Simulation summary

Within rev-vdW-DF2, the reaction Al(CH3CH(CH2)CH3)Cl* → AlCl* + CH3CH(CH2)CH3* on Al/Cu-terminated η2-CuAl(001) (axes b < c < a) (remark: the saddle has no imaginary mode on a rigid slab) is found to have a Al-C distance in the transition state (breaking bond) of 3.33 Å, a net Bader charge on the adsorbate in the transition state of -0.95 e and a zero-point correction to the forward barrier of -0.04 eV.